HSE06 on r²SCAN geometries run on a-InGaZnO4, O atom (bonded to 1 In and 2 Ga; to 2 In and 1 Ga without the defect; 2.94 Å from the defect) at interstitial H (charge -1; as a hydroxyl; nearest metals Ga at 2.5 Å, Ga at 2.7 Å, In at 2.7 Å, Zn at 2.7 Å and Ga at 2.8 Å) (remark: such values missed their lab check; a learned potential made the glass; it may ionize in a larger cell; metals trap two of the electrons, and in HSE06 such forms are almost never as stable as charge +1; includes a lasting rearrangement of the glass) finished: ¹⁷O C_Q = 4.73 MHz